Compound; Symmetry; Case; Theory; Remark; Specific surface energy [J/m²]
ORbTl(100) surface; P4/nmm; thickness t = 10.2 Å; SevenNet-l3i5+D3(BJ) (machine-learned potential); -; 0.2
IrGe; Pnma; (010) surface, 3.6 Å film; r2SCAN; -; 1.2
HfO2; Pca21; (100) surface, 5.3 Å film; SevenNet-l3i5 (machine-learned potential); -; 1.0
Mg3ZnO4; R-3m; (11-20) surface, 7.6 Å film; PBEsol; doubtful: it includes the strain energy of another functional's geometry; 2.1